First-principles data

1. copper (Fm-3m), Ag_Cu–P_Cu defect pair, supercell with 108 lattice sites: PBEsol on rescaled r2SCAN geometries (remark: the same calculation in r2SCAN missed its lab check on indium's pairs in Cu and Ag) binding energy of the lowest-energy configuration found (positive = attractive) 0.003 eV
2. elemental ruthenium (P6_3/mmc), defect pair of titanium and off-center fluorine, each replacing one ruthenium atom,, 96-site supercell, pair separation 1.95 Å, lattice-site separation 2.71 Å, 4 common host neighbors, F coordinated by 4 Ru: PBEsol on rescaled r2SCAN geometries (remark: the same calculation in r2SCAN missed its lab check on indium's pairs in Cu and Ag; may include binding to the vacancy beside F; the interaction reaches far, so further shells and periodic images may matter) binding energy (positive for attraction) 0.740 eV